Relaxed structures from a DFT study of interstitial Na in Ge4Se3S (P-1)

They can include metastable forms and reference structures, such as a clean host or a free molecule. Learned potentials proposed many of the starting structures, and made any amorphous part.

A periodic cell (Ge72NaS18Se54, charge -1), relaxed in r2SCAN+rVV10:
145
Lattice="7.2487 8.5952 -10.8559 7.1351 8.7137 10.8612 10.3895 -8.62 10.8881" pbc="T T T"
S 5.517 6.376 -7.065
Se 7.899 9.199 -7.143
Ge 7.908 6.689 -6.748
Ge 10.347 9.754 -6.729
Ge 7.572 4.653 -4.108
Ge 9.975 7.649 -4.107
Ge 12.251 10.409 -4.079
Se 10.087 5.064 -3.843
S 12.365 7.976 -3.793
S 11.924 13.566 -3.838
Se 4.721 2.198 -1.637
Se 10.584 2.232 -1.619
Se 7.13 5.077 -1.617
Se 13.017 5.076 -1.606
Se 9.488 7.942 -1.612
Se 11.902 10.792 -1.578
Ge 2.2 1.853 -1.462
Ge 11.91 13.348 -1.458
Ge 13.979 1.79 -1.422
Ge 8.051 1.943 -1.378
Ge 6.975 7.61 -1.418
Ge 12.829 7.623 -1.431
Ge 9.354 10.501 -1.432
Ge 4.614 4.726 -1.349
Ge 10.5 4.762 -1.335
Ge 17.767 1.046 1.185
Ge 6.01 1.064 1.315
Ge 11.823 1.085 1.333
Se 17.772 3.557 1.375
Ge 8.46 3.908 1.445
Ge 10.862 6.827 1.362
Ge 15.681 12.536 1.366
Ge 16.748 6.689 1.494
Ge 13.31 9.667 1.452
Se 3.518 0.698 1.62
Se 5.918 3.595 1.594
Se 11.69 3.613 1.587
Ge 14.26 3.84 1.571
Se 8.35 6.462 1.628
Se 13.157 12.212 1.638
Se 15.577 15.067 1.632
Se 9.339 0.681 1.65
Se 15.265 0.713 1.706
Se 14.232 6.42 1.668
Se 16.67 9.276 1.679
Se 10.78 9.361 1.656
S 4.115 -2.203 3.808
S 9.998 -2.246 3.821
Se 6.391 0.723 3.831
Na 16.922 2.907 3.821
S 2.972 3.58 3.751
S 8.842 3.577 3.8
Se 5.383 6.488 3.807
S 7.862 9.335 3.785
S 13.748 9.3 3.823
Se 10.194 12.266 3.847
Se 12.143 0.673 3.853
S 14.375 3.574 3.902
Se 11.277 6.476 3.864
Se 16.074 12.236 3.868
Se 17.195 6.649 4.049
Ge 12.359 -1.852 4.139
Ge 5.367 3.926 4.07
Ge 11.272 3.907 4.099
Ge 7.922 6.899 4.129
Ge 13.806 6.864 4.134
Ge 10.245 9.704 4.14
Ge 12.717 12.674 4.124
Ge 6.487 -1.811 4.158
Ge 8.894 1.175 4.161
Ge 16.134 9.666 4.168
Ge 14.555 1.211 4.258
Ge 17.516 4.706 5.723
Ge 12.094 -3.984 6.708
Ge 14.559 -1.012 6.743
Ge 21.674 7.261 6.736
Ge 9.944 7.486 6.747
Ge 12.395 10.548 6.741
Ge 6.221 -3.935 6.763
Ge 8.623 -1.012 6.756
Ge 16.966 1.736 6.757
Ge 10.868 1.827 6.783
Ge 13.18 4.818 6.783
Ge 7.239 4.853 6.792
Ge 18.294 10.664 6.752
Ge 19.375 5.908 6.918
Ge 15.641 7.798 6.875
Se 8.731 -3.552 7.035
Se 14.613 -3.558 7.019
Se 19.386 2.232 7.013
Se 7.509 2.283 6.986
Se 13.39 2.274 7.026
Se 6.705 7.981 6.989
S 16.931 -0.701 7.102
S 11.004 -0.607 7.073
S 10.131 5.125 7.067
Se 12.48 8.011 7.055
S 14.771 10.946 7.099
S 20.652 10.935 7.074
S 15.744 5.353 7.185
Se 18.155 8.114 7.31
Se 9.236 -6.469 9.175
Se 11.671 -3.521 9.183
Se 8.095 -0.621 9.232
Se 13.987 -0.618 9.222
Se 16.387 2.287 9.211
Se 21.272 7.957 9.245
Se 10.477 2.261 9.265
Se 7.217 5.101 9.333
Se 12.989 5.134 9.298
Se 18.815 5.165 9.257
Se 9.548 8.024 9.251
Ge 11.466 -0.983 9.423
Ge 10.399 4.831 9.399
Se 15.303 8.101 9.352
Ge 7.954 1.921 9.479
Ge 13.879 1.913 9.515
Ge 7.045 7.661 9.497
Ge 9.183 -3.947 9.566
Ge 16.297 4.802 9.552
Ge 12.803 7.67 9.579
Ge 18.826 7.643 9.883
Ge 13 -4.72 12.239
Ge 15.363 -1.773 12.198
Ge 14.286 3.979 12.248
Ge 20.202 3.964 12.228
Ge 11.923 1.09 12.292
Ge 17.84 1.063 12.293
Ge 10.837 6.864 12.285
Ge 16.686 6.862 12.327
Ge 22.617 6.907 12.316
Se 12.834 -2.132 12.447
Se 15.31 0.756 12.508
Se 11.769 3.638 12.505
Se 17.682 3.612 12.491
Se 14.18 6.508 12.532
Se 20.086 6.51 12.513
S 12.409 0.765 14.663
Se 14.714 3.646 14.74
Ge 12.463 -1.626 14.901
Ge 14.798 1.095 15.005
Ge 17.235 4.044 14.994
Ge 11.333 4.09 14.993
Ge 16.942 1.853 17.554
S 19.311 2.318 17.917

A periodic cell (Ge72NaS18Se54, charge +1), relaxed in r2SCAN+rVV10:
145
Lattice="7.2487 8.5952 -10.8559 7.1351 8.7137 10.8612 10.3895 -8.62 10.8881" pbc="T T T"
S 5.487 6.409 -7.055
Ge 7.875 6.799 -6.704
Ge 10.32 9.768 -6.713
Ge 7.648 4.641 -4.094
Ge 9.844 7.675 -4.099
Ge 12.233 10.541 -4.095
S 12.08 8.234 -3.858
Se 4.245 5.049 -3.832
Se 10.156 5.094 -3.809
Se 4.727 2.164 -1.618
Se 10.619 2.174 -1.606
Se 7.165 5.073 -1.6
Se 9.463 7.961 -1.569
Se 11.891 10.864 -1.576
Se 13.066 4.997 -1.488
Ge 2.201 1.822 -1.405
Ge 8.091 1.865 -1.403
Ge 13.927 1.881 -1.45
Ge 6.966 7.615 -1.36
Ge 11.764 13.385 -1.363
Ge 4.663 4.704 -1.331
Ge 10.585 4.739 -1.304
Ge 9.388 10.49 -1.312
Ge 13.186 7.314 -0.463
Ge 6.029 1.08 1.32
Ge 16.772 6.862 1.345
Ge 17.801 1.049 1.366
Ge 11.945 1.051 1.379
Ge 8.482 3.914 1.445
Ge 14.345 3.857 1.432
Ge 10.819 6.833 1.409
Ge 15.64 12.609 1.353
Ge 13.272 9.707 1.5
Se 3.525 0.705 1.641
Se 5.958 3.602 1.646
Se 17.712 3.585 1.641
Se 15.533 15.138 1.648
Se 9.421 0.679 1.677
Se 15.294 0.678 1.652
Se 11.824 3.578 1.709
Se 8.319 6.454 1.672
Se 10.753 9.363 1.691
Se 16.647 9.379 1.718
Se 13.138 12.24 1.673
Se 14.272 6.414 1.774
S 4.07 -2.19 3.792
Se 6.433 0.754 3.843
S 3.011 3.589 3.795
S 14.81 3.555 3.815
S 7.842 9.321 3.822
S 10.151 -2.268 3.899
Se 12.38 0.707 3.872
Se 18.192 0.724 3.877
S 8.923 3.546 3.851
Se 11.224 6.485 3.917
Se 17.125 6.47 3.872
S 13.715 9.359 3.881
Se 10.19 12.261 3.863
Se 16.059 12.266 3.9
Ge 6.408 -1.757 4.141
Ge 8.946 1.154 4.145
Ge 17.197 3.921 4.134
Ge 18.533 12.719 4.141
Ge 12.604 -1.819 4.169
Ge 14.905 1.144 4.152
Ge 5.395 3.941 4.154
Ge 11.321 3.923 4.2
Ge 19.643 6.838 4.155
Ge 7.875 6.897 4.18
Ge 10.225 9.705 4.176
Ge 16.123 9.697 4.208
Ge 12.707 12.708 4.173
Ge 13.702 6.975 4.337
Ge 9.203 -1.232 5.947
Ge 6.413 -4.437 6.029
Ge 12.113 -4.007 6.796
Ge 14.555 -1.013 6.796
Ge 10.999 1.818 6.764
Ge 16.865 1.777 6.792
Ge 7.577 4.66 6.761
Ge 19.334 4.749 6.794
Ge 13.46 4.769 6.818
Ge 9.885 7.525 6.761
Ge 15.762 7.546 6.822
Ge 21.645 7.538 6.804
Ge 18.207 10.487 6.765
Ge 12.402 10.556 6.756
Se 8.91 -3.729 6.866
S 11.255 -0.63 6.964
Se 13.519 2.229 7.047
Se 12.424 7.983 7.025
S 20.643 10.7 6.977
S 16.919 -0.633 7.137
Se 7.584 2.117 7.06
Se 19.395 2.191 7.06
S 9.969 5.097 7.09
S 15.842 5.13 7.129
S 21.706 5.131 7.143
Se 18.274 7.947 7.051
S 14.794 10.912 7.093
Na 6.778 -1.909 7.359
Se 9.208 -6.45 9.245
Se 7.048 5.081 9.25
Se 11.651 -3.545 9.266
Se 13.989 -0.659 9.285
Se 10.541 2.191 9.254
Se 16.428 2.225 9.288
Se 12.912 5.116 9.3
Se 18.803 5.096 9.292
Se 9.477 7.986 9.253
Se 15.337 8.013 9.304
Se 21.201 8.018 9.282
Ge 9.119 -3.898 9.417
Ge 11.437 -1.009 9.406
Se 8.211 -0.71 9.413
Ge 13.908 1.862 9.549
Ge 10.376 4.737 9.456
Ge 16.288 4.76 9.488
Ge 6.96 7.609 9.529
Ge 12.818 7.661 9.537
Ge 8.008 1.779 9.567
Ge 18.707 7.638 9.553
Ge 15.358 -1.797 12.228
Ge 14.223 4.027 12.183
Ge 20.148 3.98 12.242
Ge 12.991 -4.692 12.302
Ge 11.924 1.061 12.332
Ge 17.801 1.072 12.333
Ge 22.593 6.849 12.307
Ge 10.789 6.885 12.253
Ge 16.685 6.885 12.323
Se 12.842 -2.153 12.51
Se 15.274 0.74 12.534
Se 11.76 3.624 12.536
Se 20.062 6.518 12.529
Se 17.639 3.621 12.591
Se 14.179 6.536 12.57
Se 15.747 -2.124 14.746
S 12.364 0.676 14.694
Se 14.774 3.527 14.733
Ge 14.752 0.918 15.03
Ge 17.331 3.946 15.125
Ge 16.905 1.892 17.637
Se 16.929 -0.659 17.921
S 19.286 2.283 17.972

A periodic cell (Ge72NaS18Se54, charge +1), relaxed in r2SCAN+rVV10:
145
Lattice="7.2487 8.5952 -10.8559 7.1351 8.7137 10.8612 10.3895 -8.62 10.8881" pbc="T T T"
S 5.56 6.38 -7.049
Ge 7.923 6.812 -6.715
Ge 9.872 10.227 -6.197
Ge 7.549 4.644 -4.103
Ge 12.332 10.442 -3.957
Ge 9.93 7.624 -3.869
Se 4.223 5.019 -3.847
Se 10.075 5.098 -3.806
S 12.355 8.013 -3.594
Se 4.728 2.15 -1.626
Se 10.595 2.174 -1.628
Se 13.023 5.035 -1.61
Se 7.113 5.086 -1.608
Se 9.435 7.988 -1.47
Se 11.886 10.891 -1.521
Ge 2.209 1.821 -1.41
Ge 8.061 1.847 -1.427
Ge 13.959 1.837 -1.411
Ge 6.881 7.623 -1.392
Ge 11.763 13.457 -1.398
Ge 4.609 4.684 -1.342
Ge 10.507 4.691 -1.312
Ge 12.927 7.547 -1.25
Ge 9.402 10.525 -1.252
Ge 6.012 1.026 1.299
Ge 12.004 1.043 1.326
Ge 17.824 1.078 1.358
Ge 14.365 3.904 1.44
Ge 10.87 6.79 1.391
Ge 16.737 6.816 1.36
Ge 15.689 12.619 1.373
Ge 8.461 3.868 1.471
Ge 13.322 9.681 1.464
Se 9.518 0.64 1.584
Se 15.32 0.664 1.628
Se 11.845 3.575 1.647
Se 17.679 3.61 1.628
Se 14.229 6.446 1.645
Se 16.655 9.343 1.64
Se 5.919 3.559 1.685
Se 8.354 6.417 1.657
Se 10.792 9.337 1.671
Se 13.182 12.231 1.653
Se 15.582 15.16 1.66
Se 3.609 0.619 1.875
S 4.396 -2.558 3.545
Se 6.723 0.575 3.729
S 10.051 -2.246 3.783
Se 12.371 0.698 3.842
S 8.958 3.494 3.821
S 14.803 3.539 3.81
S 7.868 9.302 3.81
S 13.747 9.317 3.824
Ge 6.805 -2.084 3.902
Se 18.024 0.775 3.907
Se 5.398 6.473 3.861
Se 11.276 6.47 3.883
Se 17.147 6.481 3.863
Se 16.13 12.237 3.857
Se 10.213 12.251 3.865
Ge 12.437 -1.846 4.144
Ge 9.167 1.06 4.082
Ge 14.887 1.112 4.134
Ge 11.335 3.913 4.14
Ge 17.177 3.937 4.126
Ge 7.933 6.873 4.14
Ge 13.803 6.892 4.148
Ge 16.136 9.69 4.138
Ge 12.747 12.661 4.14
Ge 5.378 3.936 4.16
Ge 10.256 9.692 4.152
Na 4.398 -0.329 4.689
Ge 6.212 -3.983 6.744
Ge 14.54 -1.054 6.741
Ge 8.658 -1.031 6.745
Ge 10.973 1.765 6.734
Ge 13.455 4.742 6.725
Ge 7.567 4.757 6.737
Ge 9.909 7.559 6.736
Ge 15.792 7.574 6.738
Ge 12.382 10.532 6.739
Ge 18.269 10.545 6.748
Ge 12.086 -4.014 6.762
Ge 16.741 1.789 6.769
Ge 19.305 4.894 6.79
Se 8.735 -3.583 7.016
Se 7.595 2.195 7.033
Se 13.496 2.185 7.025
Se 6.571 7.981 7.013
Se 12.437 7.974 6.997
Se 18.321 7.996 7.032
S 11.041 -0.658 7.062
S 16.922 -0.63 7.108
Se 19.281 2.309 7.066
S 9.95 5.129 7.054
S 15.846 5.14 7.073
S 21.708 5.15 7.113
S 14.767 10.938 7.063
S 20.657 10.909 7.073
Se 9.237 -6.452 9.247
Se 8.167 -0.682 9.249
Se 14.012 -0.692 9.227
Se 10.543 2.219 9.222
Se 7.044 5.117 9.23
Se 12.923 5.095 9.204
Se 9.492 7.998 9.24
Se 15.359 8.019 9.222
Se 11.644 -3.561 9.251
Se 16.419 2.231 9.257
Se 18.798 5.12 9.269
Se 21.241 8.011 9.25
Ge 11.487 -1.019 9.438
Ge 10.398 4.767 9.421
Ge 16.26 4.784 9.435
Ge 9.137 -3.921 9.523
Ge 13.905 1.839 9.525
Ge 8.05 1.857 9.535
Ge 12.845 7.638 9.496
Ge 6.978 7.65 9.515
Ge 18.731 7.665 9.538
Ge 10.841 6.91 12.124
Ge 15.387 -1.835 12.236
Ge 11.948 0.968 12.247
Ge 14.373 3.853 12.163
Ge 16.864 6.81 12.246
Ge 12.957 -4.702 12.306
Ge 17.83 1.046 12.34
Ge 20.203 3.964 12.261
Se 14.34 6.418 12.319
Ge 22.645 6.839 12.322
Se 11.851 3.485 12.4
Se 12.871 -2.161 12.475
Se 15.306 0.706 12.515
Se 17.689 3.594 12.522
Se 20.121 6.495 12.523
S 12.385 0.687 14.636
S 13.297 -4.805 14.739
Se 14.714 3.62 14.698
Ge 11.453 3.827 14.885
Ge 12.43 -1.729 14.98
Ge 14.758 1.06 14.999
Ge 17.244 4.048 15.007
Ge 14.437 -1.02 17.616
Ge 16.91 1.913 17.622
S 19.292 2.281 17.964

A periodic cell (Ge32NaS8Se24, charge +1), relaxed in r2SCAN+rVV10 with forces of up to 0.11 eV/Å left:
65
Lattice="-11.7588 0.0165 -0.0215 3.5389 -2.9523 -10.8487 -3.7098 -11.5476 0.0072" pbc="T T T"
Ge -4.521 -4.733 -9.651
Ge -5.948 -13.469 -9.592
Ge -11.675 -13.402 -9.584
Ge -0.993 -7.822 -9.598
Ge -6.92 -7.614 -9.568
Ge -3.467 -10.747 -9.484
Ge 1.528 -4.848 -9.513
Ge -9.348 -10.538 -9.446
Se -1.004 -5.246 -9.412
Se -2.4 -13.873 -9.303
Se -0.11 -10.882 -9.285
Se -3.504 -8.234 -9.338
Se -9.425 -7.984 -9.284
Se -6.012 -10.95 -9.227
Se -7.003 -5.088 -9.227
Se -8.332 -13.878 -9.046
S -3.811 -5.499 -7.369
Se -1.524 -2.37 -7.186
S -2.963 -11.027 -7.108
Se -6.46 -8.007 -7.076
Se -0.626 -8.013 -7.065
S -9.912 -5.12 -7.122
S -9 -10.618 -7.01
Ge -1.425 -4.989 -6.965
Se -7.771 -2.101 -7.029
Ge -3.89 -7.81 -6.861
Ge -0.609 -10.572 -6.785
Ge -9.856 -7.543 -6.768
Ge 0.935 -1.892 -6.79
Ge -6.537 -10.516 -6.735
Ge -7.553 -4.669 -6.728
Na -3.925 -3.239 -6.323
Ge -9.299 -12.749 -6.055
Ge -4.377 -9.733 -4.17
Ge -2.006 -6.972 -4.2
Ge -7.936 -6.859 -4.167
Ge 0.425 -3.978 -4.176
Ge -9.132 -1.138 -4.19
Ge -10.318 -9.543 -4.12
Ge -5.546 -3.891 -3.959
Ge -3.164 -1.09 -4.019
Se -11.255 -6.495 -3.858
Se -5.412 -6.41 -3.862
Se -4.361 -12.273 -3.845
Se -10.329 -12.124 -3.813
S -1.984 -9.381 -3.812
S -7.905 -9.267 -3.822
S -8.95 -3.549 -3.84
S -3.118 -3.508 -3.71
Se -4.904 -9.335 -1.689
Se -2.457 -6.475 -1.703
Se -8.371 -6.411 -1.666
Se -11.822 -3.589 -1.69
Se -9.441 -0.667 -1.686
Se -10.782 -9.346 -1.624
Se -6.012 -3.535 -1.556
Se -3.56 -0.595 -1.578
Ge -13.31 -9.676 -1.446
Ge -7.43 -9.586 -1.439
Ge -4.956 -6.819 -1.372
Ge -2.552 -3.973 -1.354
Ge -8.56 -3.88 -1.44
Ge -10.86 -6.808 -1.329
Ge -0.179 -1.083 -1.346
Ge -6.003 -1.015 -1.149

A periodic cell (Ge72NaS18Se54, charge +1), relaxed in r2SCAN+rVV10:
145
Lattice="7.2487 8.5952 -10.8559 7.1351 8.7137 10.8612 10.3895 -8.62 10.8881" pbc="T T T"
S 5.553 6.385 -7.03
Ge 7.915 6.814 -6.696
Ge 9.839 10.265 -6.09
Ge 7.546 4.641 -4.089
Ge 12.334 10.444 -3.96
Ge 9.929 7.627 -3.874
Se 4.22 5.022 -3.826
Se 10.073 5.102 -3.8
S 12.354 8.011 -3.629
Se 4.734 2.155 -1.608
Se 10.595 2.186 -1.613
Se 13.015 5.046 -1.604
Se 7.107 5.091 -1.595
Se 9.44 7.983 -1.467
Se 11.887 10.889 -1.518
Ge 2.214 1.827 -1.392
Ge 13.959 1.844 -1.392
Ge 8.062 1.855 -1.41
Ge 6.88 7.628 -1.382
Ge 11.757 13.46 -1.383
Ge 4.607 4.687 -1.32
Ge 10.498 4.702 -1.302
Ge 12.911 7.564 -1.276
Ge 9.414 10.509 -1.21
Ge 6.013 1.027 1.315
Ge 12 1.054 1.345
Ge 17.835 1.077 1.396
Ge 10.86 6.799 1.404
Ge 16.727 6.82 1.375
Ge 15.679 12.626 1.389
Ge 8.442 3.879 1.492
Ge 14.36 3.91 1.453
Ge 13.312 9.683 1.473
Se 9.513 0.648 1.6
Se 15.326 0.666 1.646
Se 5.902 3.562 1.71
Se 11.839 3.586 1.662
Se 17.681 3.607 1.651
Se 8.343 6.429 1.674
Se 14.219 6.452 1.66
Se 10.779 9.346 1.678
Se 16.644 9.346 1.652
Se 13.17 12.231 1.665
Se 15.58 15.167 1.678
Se 3.611 0.614 1.874
S 4.395 -2.56 3.56
S 10.047 -2.232 3.798
Se 6.712 0.584 3.752
S 8.949 3.504 3.839
S 14.793 3.545 3.826
S 7.857 9.317 3.83
S 13.737 9.328 3.836
Ge 6.795 -2.078 3.928
Se 12.361 0.701 3.859
Se 18.014 0.779 3.945
Se 5.391 6.48 3.88
Se 11.266 6.482 3.896
Se 17.144 6.49 3.879
Se 16.122 12.24 3.872
Se 10.208 12.258 3.884
Ge 9.158 1.068 4.097
Ge 14.881 1.118 4.146
Ge 17.165 3.945 4.14
Ge 12.433 -1.842 4.162
Ge 5.365 3.944 4.189
Ge 11.325 3.924 4.156
Ge 7.921 6.887 4.158
Ge 13.794 6.902 4.16
Ge 10.246 9.702 4.163
Ge 16.126 9.695 4.15
Ge 12.742 12.666 4.151
Na 4.343 -0.297 4.628
Ge 13.448 4.748 6.741
Ge 6.211 -3.98 6.752
Ge 12.085 -4.017 6.78
Ge 14.528 -1.054 6.756
Ge 8.657 -1.029 6.75
Ge 10.969 1.765 6.751
Ge 16.713 1.791 6.791
Ge 7.563 4.766 6.754
Ge 19.291 4.926 6.812
Ge 9.912 7.567 6.756
Ge 15.793 7.579 6.758
Ge 12.373 10.536 6.754
Ge 18.268 10.552 6.764
Se 8.733 -3.58 7.032
Se 7.596 2.201 7.04
Se 13.49 2.191 7.041
Se 6.574 7.989 7.032
Se 12.44 7.978 7.023
Se 18.32 8.003 7.048
S 11.038 -0.66 7.074
S 16.91 -0.629 7.122
Se 19.247 2.339 7.104
S 9.946 5.134 7.071
S 15.84 5.143 7.083
S 21.696 5.159 7.131
S 14.758 10.935 7.079
S 20.655 10.913 7.091
Se 14.005 -0.692 9.243
Se 10.533 2.22 9.236
Se 7.039 5.12 9.248
Se 12.923 5.096 9.222
Se 15.355 8.026 9.24
Se 9.237 -6.446 9.26
Se 11.643 -3.555 9.265
Se 8.156 -0.678 9.253
Se 16.404 2.242 9.278
Se 18.792 5.136 9.292
Se 9.485 8.002 9.257
Se 21.235 8.019 9.27
Ge 10.397 4.769 9.439
Ge 16.253 4.796 9.446
Ge 9.136 -3.918 9.538
Ge 11.481 -1.015 9.451
Ge 13.893 1.839 9.542
Ge 8.038 1.858 9.547
Ge 12.845 7.636 9.524
Ge 6.971 7.652 9.538
Ge 18.723 7.677 9.559
Ge 10.841 6.91 12.126
Ge 14.364 3.861 12.172
Ge 12.958 -4.712 12.348
Ge 15.38 -1.833 12.255
Ge 11.938 0.966 12.257
Ge 20.194 3.972 12.281
Se 14.331 6.424 12.34
Ge 16.854 6.817 12.262
Ge 22.641 6.841 12.34
Ge 17.82 1.05 12.357
Se 11.842 3.482 12.41
Se 12.864 -2.167 12.491
Se 15.296 0.711 12.523
Se 17.678 3.597 12.531
Se 20.115 6.502 12.537
S 12.377 0.691 14.645
Se 14.709 3.623 14.706
S 13.284 -4.786 14.783
Ge 11.447 3.826 14.895
Ge 12.429 -1.724 14.994
Ge 14.751 1.059 15.007
Ge 17.239 4.058 15.016
Ge 14.44 -1.009 17.638
Ge 16.907 1.92 17.634
S 19.288 2.278 17.981

A periodic cell (Ge72NaS18Se54, charge -1), relaxed in r2SCAN+rVV10:
145
Lattice="7.2487 8.5952 -10.8559 7.1351 8.7137 10.8612 10.3895 -8.62 10.8881" pbc="T T T"
S 5.527 6.374 -7.074
Se 7.904 9.204 -7.136
Ge 7.912 6.688 -6.74
Ge 10.348 9.759 -6.727
Ge 7.571 4.671 -4.087
Ge 9.988 7.664 -4.1
Ge 12.256 10.426 -4.066
Se 10.087 5.07 -3.84
S 12.373 7.985 -3.785
S 11.932 13.571 -3.837
Se 4.726 2.21 -1.639
Se 10.584 2.242 -1.624
Se 7.127 5.094 -1.596
Se 13.013 5.095 -1.603
Se 9.501 7.946 -1.609
Se 11.896 10.813 -1.571
Ge 2.206 1.858 -1.465
Ge 11.909 13.365 -1.47
Ge 13.982 1.789 -1.424
Ge 8.054 1.95 -1.378
Ge 6.983 7.622 -1.414
Ge 12.834 7.636 -1.425
Ge 9.35 10.515 -1.438
Ge 4.614 4.741 -1.347
Ge 10.501 4.778 -1.339
Ge 17.787 1.047 1.183
Ge 6.016 1.066 1.327
Ge 11.833 1.085 1.344
Se 17.778 3.561 1.352
Ge 10.878 6.823 1.383
Ge 15.689 12.538 1.37
Ge 8.482 3.905 1.465
Ge 16.758 6.682 1.502
Ge 13.315 9.66 1.457
Se 3.526 0.693 1.631
Se 5.923 3.6 1.614
Se 11.691 3.616 1.598
Ge 14.273 3.832 1.564
Se 8.373 6.453 1.632
Se 13.175 12.2 1.645
Se 15.591 15.066 1.641
Se 9.357 0.674 1.66
Se 15.282 0.698 1.669
Se 14.25 6.407 1.67
Se 16.681 9.264 1.687
Se 10.786 9.356 1.677
S 2.96 3.589 3.743
S 4.129 -2.205 3.81
S 10.008 -2.248 3.832
Se 6.411 0.722 3.832
Na 16.982 2.951 3.822
S 8.854 3.578 3.817
Se 5.396 6.49 3.821
S 7.871 9.331 3.786
S 13.765 9.289 3.819
Se 10.201 12.263 3.843
Se 12.177 0.667 3.851
S 14.412 3.546 3.884
Se 11.291 6.47 3.886
Se 16.085 12.235 3.873
Ge 12.366 -1.854 4.147
Ge 5.358 3.924 4.079
Ge 11.282 3.901 4.108
Se 17.209 6.656 4.07
Ge 7.939 6.894 4.13
Ge 13.821 6.852 4.136
Ge 12.721 12.669 4.125
Ge 6.495 -1.81 4.178
Ge 8.908 1.17 4.168
Ge 14.606 1.183 4.204
Ge 10.249 9.706 4.157
Ge 16.143 9.661 4.175
Ge 17.519 4.724 5.751
Ge 12.094 -3.975 6.716
Ge 14.575 -1.009 6.74
Ge 21.663 7.256 6.729
Ge 12.402 10.561 6.748
Ge 6.223 -3.92 6.77
Ge 8.639 -0.997 6.755
Ge 16.956 1.749 6.761
Ge 10.882 1.846 6.799
Ge 13.188 4.816 6.789
Ge 7.249 4.851 6.794
Ge 9.963 7.506 6.752
Ge 18.301 10.67 6.755
Ge 19.369 5.926 6.939
Ge 15.661 7.822 6.891
Se 14.612 -3.553 7.024
Se 8.728 -3.534 7.041
Se 19.376 2.24 7.009
Se 7.515 2.285 6.988
Se 13.405 2.278 7.026
Se 6.686 7.99 7.026
S 16.947 -0.694 7.104
S 11.016 -0.589 7.092
S 10.131 5.138 7.086
Se 12.485 8.031 7.08
S 20.656 10.946 7.077
S 14.779 10.957 7.102
S 15.741 5.374 7.213
Se 18.162 8.123 7.357
Se 9.237 -6.455 9.158
Se 11.669 -3.516 9.186
Se 8.098 -0.614 9.225
Se 14.003 -0.62 9.219
Se 16.383 2.302 9.222
Se 9.561 8.041 9.244
Se 21.275 7.962 9.237
Se 10.476 2.279 9.28
Se 7.234 5.104 9.332
Se 13.007 5.132 9.294
Se 18.821 5.164 9.253
Ge 11.479 -0.981 9.436
Ge 10.401 4.847 9.417
Se 15.304 8.119 9.364
Ge 7.962 1.932 9.475
Ge 13.881 1.916 9.509
Ge 7.06 7.674 9.505
Ge 9.186 -3.938 9.57
Ge 16.281 4.815 9.57
Ge 12.803 7.679 9.589
Ge 18.856 7.638 9.928
Ge 13.016 -4.717 12.232
Ge 15.373 -1.766 12.21
Ge 20.211 3.954 12.227
Ge 11.933 1.089 12.294
Ge 17.843 1.063 12.296
Ge 14.3 3.974 12.265
Ge 10.848 6.861 12.294
Ge 16.69 6.859 12.343
Ge 22.627 6.892 12.307
Se 12.853 -2.133 12.44
Se 15.311 0.764 12.518
Se 11.785 3.635 12.511
Se 17.694 3.607 12.486
Se 20.094 6.499 12.519
Se 14.189 6.507 12.562
S 12.419 0.76 14.66
Se 14.724 3.639 14.752
Ge 12.482 -1.633 14.896
Ge 14.804 1.091 15.015
Ge 17.244 4.036 14.994
Ge 11.342 4.085 14.997
Ge 16.949 1.857 17.55
S 19.318 2.323 17.92

A periodic cell (Ge32NaS8Se24, charge +1), relaxed in HSE06:
65
Lattice="-11.7588 0.0165 -0.0215 3.5389 -2.9523 -10.8487 -3.7098 -11.5476 0.0072" pbc="T T T"
Ge -4.541 -4.749 -9.896
Ge -5.914 -13.461 -9.571
Ge -0.975 -7.744 -9.567
Ge -6.91 -7.6 -9.602
Ge -3.452 -10.682 -9.516
Ge -11.718 -13.426 -9.434
Ge -9.314 -10.518 -9.411
Se -3.491 -8.164 -9.36
Se -6.97 -5.109 -9.39
Ge 1.512 -4.803 -9.417
Se -8.361 -13.859 -9.344
Se -2.46 -13.837 -9.257
Se -5.984 -10.929 -9.254
Se -0.986 -5.191 -9.346
Se -0.071 -10.889 -9.248
Se -9.421 -7.965 -9.249
S -3.758 -5.4 -7.447
Na -5.697 -3.83 -7.155
S -3.002 -10.971 -7.134
Se -0.652 -8.012 -7.053
Se -6.435 -7.918 -7.114
Se -1.751 -2.286 -7.095
S -8.885 -10.646 -6.98
S -10.153 -5.111 -6.982
Ge -3.879 -7.694 -6.887
Ge -1.532 -4.836 -6.871
Se -7.806 -2.001 -6.883
Ge -2.973 -13.368 -6.782
Ge -0.635 -10.569 -6.778
Ge -6.442 -10.424 -6.77
Ge -9.911 -7.542 -6.74
Ge -9.046 -12.798 -6.036
Ge -8.14 -4.496 -5.936
Ge -12.84 -12.595 -4.302
Ge -4.305 -9.793 -4.15
Ge -10.249 -9.556 -4.164
Ge -2.011 -7.025 -4.184
Ge 0.243 -4.015 -4.18
Ge -7.853 -6.906 -4.147
Ge -3.027 -1.185 -4.126
Ge -5.363 -3.974 -4.037
Se -10.265 -12.131 -3.869
Se -11.275 -6.518 -3.856
Se -5.354 -6.488 -3.853
S -9.085 -3.519 -3.914
Se -4.272 -12.33 -3.792
S -1.936 -9.409 -3.759
S -7.842 -9.274 -3.84
S -3.013 -3.578 -3.769
Se -9.358 -0.739 -1.758
Se -10.717 -9.36 -1.673
Se -4.857 -9.38 -1.678
Se -2.441 -6.505 -1.677
Se -8.335 -6.443 -1.683
Se -11.789 -3.652 -1.688
Se -5.939 -3.56 -1.651
Se -3.508 -0.66 -1.681
Ge -13.215 -9.761 -1.385
Ge -7.371 -9.663 -1.447
Ge -2.543 -3.992 -1.379
Ge -8.445 -3.948 -1.419
Ge -4.925 -6.874 -1.333
Ge -10.843 -6.829 -1.334
Ge -5.956 -1.035 -1.298
Ge -0.053 -1.169 -1.205
